Calculated properties

Q: What does Boltzmann transport at a constant relaxation time (r2SCAN's bands fitted to HSE06's, with spin-orbit coupling) give for Zr2Ni2InBi (I-42d) (temperature: 900, bands: hse06, doping: 19)?
A: The Seebeck coefficient at 900 K and a hole concentration of 10¹⁹ cm⁻³ in the constant relaxation time approximation is 8 μV/K, the transport effective mass at a hole density of 10¹⁹ cm⁻³ and 900 K is 1.19 mₑ, the p-type complexity factor Nv*K* at 900 K and p = 10¹⁹ cm⁻³ is 2.7, the p-type power factor maximised over carrier concentration at 900 K for a 10 fs scattering time is 55.1 μW/(cm K²), the best-axis power factor S²σ at optimal hole doping at 900 K for a relaxation time of 10 fs is 67.6 μW/(cm K²) and the p-type power factor anisotropy at 900 K (best-axis peak over worst-axis value at the same doping) is 2.2.

Q: What does Boltzmann transport at a constant relaxation time (r2SCAN's bands fitted to HSE06's, with spin-orbit coupling) give for Pt2SnSiSe2 (R3) (temperature: 900, bands: hse06, doping: 19)?
A: The Seebeck coefficient at 900 K and a hole concentration of 10¹⁹ cm⁻³ in the constant relaxation time approximation is 475 μV/K, the transport effective mass at a hole density of 10¹⁹ cm⁻³ and 900 K is 0.51 mₑ, the p-type complexity factor Nv*K* at 900 K and p = 10¹⁹ cm⁻³ is 4.2, the p-type power factor maximised over carrier concentration at 900 K for a 10 fs scattering time is 52.2 μW/(cm K²), the best-axis power factor S²σ at optimal hole doping at 900 K for a relaxation time of 10 fs is 56.0 μW/(cm K²) and the p-type power factor anisotropy at 900 K (best-axis peak over worst-axis value at the same doping) is 1.1.

Task: estimate the Boltzmann transport at a constant relaxation time (r2SCAN's bands fitted to HSE06's, with spin-orbit coupling) result for Sn4TeSe7 (#160) (temperature: 900, bands: hse06, doping: 19).
Answer: Seebeck coefficient at 900 K and a hole concentration of 10¹⁹ cm⁻³ in the constant relaxation time approximation -22 μV/K, transport effective mass at a hole density of 10¹⁹ cm⁻³ and 900 K 1.60 mₑ, p-type complexity factor Nv*K* at 900 K and p = 10¹⁹ cm⁻³ 1.5, p-type power factor maximised over carrier concentration at 900 K for a 10 fs scattering time 31.2 μW/(cm K²), best-axis power factor S²σ at optimal hole doping at 900 K for a relaxation time of 10 fs 41.8 μW/(cm K²) and p-type power factor anisotropy at 900 K (best-axis peak over worst-axis value at the same doping) 1.6